Computed values

[rev-vdW-DF2//r2SCAN+rVV10] Si(111) surface with its remaining dangling bonds terminated by H, reaction Cl* + H* → HCl(g) (recombinative desorption) at two neighbouring top atoms (Si-Cl and Si-H), 1.15 nm² cell (remark: not checked against measurements): reaction energy including product desorption = 3.17 eV, ΔEr to the adsorbed product state, prior to desorption = 2.86 eV, E_des (product) = 0.32 eV